| crystal | space group | method | r2SCAN wavenumber of the lowest Γ-point optical phonon (negative when imaginary) [cm^-1] | r2SCAN maximum zone-center phonon frequency without the nonanalytic correction [cm^-1] | lowest cell-doubling phonon frequency (r2SCAN, negative if imaginary) [cm^-1] | largest-magnitude imaginary frequency in the r2SCAN phonon spectrum (shown as negative, 0 if none) [cm^-1] | maximum phonon frequency (r2SCAN) [cm^-1] | r²SCAN mean phonon frequency [cm^-1] |
|---|---|---|---|---|---|---|---|---|
| La4Cu2Te3 | C2/m | r2SCAN, harmonic | 33 | 168 | 11 | 0 | 173 | 103 |